DFT results

Calculations on a Zn atom (neighbours O at 1.94, 1.98 and 2.06 Å; H at 1.72 and 1.74 Å; nearest metal Zn at 2.71 Å; 1.72 Å from the defect) at an O vacancy holding two H (charge +1; as two H on metals; the missing O was bonded to 1 Ga and 3 Zn; nearest metals Zn at 1.8 Å, Zn at 1.9 Å, Zn at 2.6 Å, Ga at 3.1 Å and In at 3.4 Å) in am-InGaZnO4 with HSE06 on r2SCAN geometries (remark: a learned potential made the glass; the structure isn't a minimum in HSE06; this form is never the stable one in HSE06) yield a site-projected s spin magnetisation (PAW sphere) of -0.012 electrons, an atomic p spin population (PAW sphere) of 0.001 electrons and a net spin of d character in the atom's projector augmented-wave sphere of 0.069 electrons.